{"formula": "wurtzite InAs", "sg": "P6₃mc, #186", "xc": "optB88-vdW", "remark": "doubtful", "VRH shear modulus G [GPa]": 22.14, "aggregate Young's modulus Y (VRH) [GPa]": 57.59, "elastic modulus C11 [GPa]": 79.64, "elastic modulus C12 [GPa]": 38.20, "elastic modulus C13 [GPa]": 25.29, "elastic modulus C33 [GPa]": 96.46, "experimental value": "InAs (F-43m): shear modulus 28 GPa, Young's modulus 74 GPa"}